gaseous SiCl(NH2)3, name: triaminochlorosilane; ωB97M-V//ωB97X-D3(BJ) (remark: not checked against measurements); vertical ionisation energy (VIE): 9.58 eV; adiabatic ionization energy: 9.00 eV
gaseous RhI3, name: rhodium triiodide; r2SCAN-D4//ωB97X-D3(BJ) (remark: not checked against measurements; a ground state's spin is unsure); vertical ionisation energy (VIE): 8.29 eV; adiabatic ionisation energy to the rearranged cation: 8.85 eV; AEA: 3.73 eV
gaseous MoO, name: molybdenum monoxide; CCSD(T)//ωB97X-D3(BJ) (remark: not checked against measurements); vertical ionisation energy (VIE): 7.46 eV; EA_v: 1.21 eV
gaseous Pd(CO), name: carbonylpalladium; CCSD(T)//ωB97X-D3(BJ) (remark: not checked against measurements); vertical ionisation energy (VIE): 8.66 eV; adiabatic ionization energy: 8.57 eV; EA_v: 0.51 eV; AEA: 0.57 eV; negative-ion vertical detachment energy: 0.55 eV
gaseous SnMe3(OCH2CF3), name: trimethyl(2,2,2-trifluoroethoxo)tin; PBE0-D3(BJ)//ωB97X-D3(BJ) (remark: not checked against measurements); vertical ionisation energy (VIE): 9.26 eV; adiabatic ionization energy: 8.75 eV
gaseous GaF(NH2), name: amidofluorogallium; PBE0-D3(BJ)//ωB97X-D3(BJ) (remark: not checked against measurements); vertical ionisation energy (VIE): 9.15 eV; adiabatic ionization energy: 7.88 eV; EA_v: 1.56 eV; AEA: 1.98 eV; negative-ion vertical detachment energy: 2.36 eV
gaseous GeCl2(NH2), name: amidodichlorogermanium; B2GP-PLYP-D3(BJ)//ωB97X-D3(BJ) (remark: not checked against measurements); vertical ionisation energy (VIE): 8.71 eV; adiabatic ionization energy: 7.64 eV; EA_v: 2.05 eV; AEA: 3.06 eV; negative-ion vertical detachment energy: 3.98 eV
gaseous WH4, name: tungsten tetrahydride; r2SCAN-D4//ωB97X-D3(BJ) (remark: not checked against measurements); vertical ionisation energy (VIE): 9.02 eV; adiabatic ionization energy: 9.01 eV; EA_v: 0.56 eV; AEA: 0.88 eV; negative-ion vertical detachment energy: 1.31 eV
gaseous GaF(OH)2, name: fluorodihydroxogallium; r2SCAN-D4//ωB97X-D3(BJ) (remark: not checked against measurements); vertical ionisation energy (VIE): 11.46 eV; adiabatic ionization energy: 11.23 eV; EA_v: 0.21 eV; AEA: 1.04 eV; negative-ion vertical detachment energy: 2.37 eV
gaseous InMe2(SiH3), name: dimethyl(silyl)indium; CCSD(T)//ωB97X-D3(BJ) (remark: not checked against measurements); vertical ionisation energy (VIE): 8.87 eV; adiabatic ionization energy: 7.95 eV; EA_v: 0.18 eV; AEA: 0.68 eV; negative-ion vertical detachment energy: 1.36 eV
gaseous AlH2(NiPr2), name: (diisopropylamido)dihydridoaluminium; ωB97M-V//ωB97X-D3(BJ); vertical ionisation energy (VIE): 8.14 eV
gaseous Y(MeCp), name: (methylcyclopentadienyl)yttrium; ωB97M-V//ωB97X-D3(BJ) (remark: not checked against measurements; a ground state's spin is unsure); vertical ionisation energy (VIE): 5.53 eV; adiabatic ionization energy: 5.48 eV; EA_v: 0.22 eV; AEA: 0.30 eV
gaseous V(NEtMe), name: (ethylmethylamido)vanadium; B2GP-PLYP-D3(BJ)//ωB97X-D3(BJ) (remark: not checked against measurements); vertical ionisation energy (VIE): 6.01 eV; adiabatic ionisation energy to the rearranged cation: 5.74 eV; EA_v: 0.45 eV; AEA: 0.57 eV; negative-ion vertical detachment energy: 0.61 eV
gaseous LuI, name: lutetium monoiodide; r2SCAN-D4//ωB97X-D3(BJ) (remark: not checked against measurements); vertical ionisation energy (VIE): 6.67 eV; adiabatic ionization energy: 6.68 eV
gaseous OtBu, name: tert-butoxyl radical; B2GP-PLYP-D3(BJ)//ωB97X-D3(BJ) (remark: not checked against measurements); vertical ionisation energy (VIE): 9.84 eV; adiabatic ionisation energy to the rearranged cation: 5.81 eV; EA_v: 1.60 eV; negative-ion vertical detachment energy: 1.99 eV
gaseous ICl2, name: iodine dichloride; ωB97M-V//ωB97X-D3(BJ) (remark: not checked against measurements; spin-contaminated); vertical ionisation energy (VIE): 10.14 eV
gaseous CMe4, name: neopentane; CCSD(T)//ωB97X-D3(BJ); vertical ionisation energy (VIE): 11.41 eV; adiabatic ionization energy: 10.12 eV
gaseous SnH3(tBu), name: (tert-butyl)trihydridotin; r2SCAN-D4//ωB97X-D3(BJ) (remark: not checked against measurements); vertical ionisation energy (VIE): 8.90 eV; adiabatic ionization energy: 7.97 eV
gaseous Hf(OH)2, name: dihydroxohafnium; PBE0-D3(BJ)//ωB97X-D3(BJ) (remark: not checked against measurements); vertical ionisation energy (VIE): 6.85 eV; adiabatic ionization energy: 6.37 eV; AEA: 0.25 eV; negative-ion vertical detachment energy: 0.50 eV
gaseous In(C5Me5)Me, name: methyl(pentamethylcyclopentadienyl)indium; B2GP-PLYP-D3(BJ)//ωB97X-D3(BJ) (remark: not checked against measurements); vertical ionisation energy (VIE): 5.87 eV; adiabatic ionization energy: 5.40 eV; EA_v: 0.95 eV
gaseous TaBr5, name: tantalum pentabromide; B2GP-PLYP-D3(BJ)//ωB97X-D3(BJ) (remark: not checked against measurements); vertical ionisation energy (VIE): 10.02 eV; adiabatic ionisation energy to the rearranged cation: 9.22 eV; EA_v: 2.39 eV; AEA: 2.62 eV; negative-ion vertical detachment energy: 2.74 eV
gaseous SiCl(NH3), name: amminechlorosilicon; PBE0-D3(BJ)//ωB97X-D3(BJ) (remark: not checked against measurements); vertical ionisation energy (VIE): 6.43 eV; adiabatic ionization energy: 6.28 eV; adiabatic EA (anion relaxes to weakly associated fragments): 0.59 eV; anion VDE (anion is a weakly bound complex of fragments): 1.70 eV
gaseous SbI2, name: antimony diiodide; ωB97M-V//ωB97X-D3(BJ) (remark: not checked against measurements); vertical ionisation energy (VIE): 7.89 eV; adiabatic ionization energy: 7.89 eV
gaseous SnMe3(SMe), name: (methanethiolato)trimethyltin; ωB97M-V//ωB97X-D3(BJ) (remark: not checked against measurements); vertical ionisation energy (VIE): 8.39 eV; adiabatic ionization energy: 8.06 eV
gaseous In(allyl)2, name: bis(allyl)indium; ωB97M-V//ωB97X-D3(BJ) (remark: not checked against measurements); vertical ionisation energy (VIE): 6.66 eV; adiabatic ionization energy: 5.97 eV; EA_v: 1.42 eV; AEA: 1.86 eV; negative-ion vertical detachment energy: 2.10 eV
gaseous AgH, name: silver monohydride; CCSD(T)//ωB97X-D3(BJ) (remark: not checked against measurements); vertical ionisation energy (VIE): 9.37 eV; adiabatic ionization energy: 9.33 eV; EA_v: 0.50 eV; AEA: 0.54 eV; negative-ion vertical detachment energy: 0.57 eV
gaseous RuBr4, name: ruthenium tetrabromide; CCSD(T)//ωB97X-D3(BJ) (remark: not checked against measurements); vertical ionisation energy (VIE): 8.97 eV; adiabatic ionization energy: 9.01 eV
gaseous PtCl4, name: platinum tetrachloride; B2GP-PLYP-D3(BJ)//ωB97X-D3(BJ) (remark: not checked against measurements; an electronic state is unsure); vertical ionisation energy (VIE): 10.96 eV
gaseous AlCl(SH), name: chloro(sulfanyl)aluminium; r2SCAN-D4//ωB97X-D3(BJ) (remark: not checked against measurements); vertical ionisation energy (VIE): 8.44 eV; adiabatic ionization energy: 7.61 eV; EA_v: 1.44 eV; AEA: 1.91 eV; negative-ion vertical detachment energy: 2.30 eV
gaseous N2F2, name: difluorodiazene; B2GP-PLYP-D3(BJ)//ωB97X-D3(BJ); vertical ionisation energy (VIE): 13.84 eV; adiabatic ionization energy: 12.58 eV
gaseous AlMe2(GeH3), name: (germyl)dimethylaluminium; CCSD(T)//ωB97X-D3(BJ) (remark: not checked against measurements); vertical ionisation energy (VIE): 9.27 eV; adiabatic ionization energy: 8.39 eV; AEA: 0.54 eV; negative-ion vertical detachment energy: 1.30 eV
gaseous i-C3F7, name: heptafluoroisopropyl radical; r2SCAN-D4//ωB97X-D3(BJ) (remark: not checked against measurements); vertical ionisation energy (VIE): 10.75 eV; EA_v: 1.29 eV; negative-ion vertical detachment energy: 3.06 eV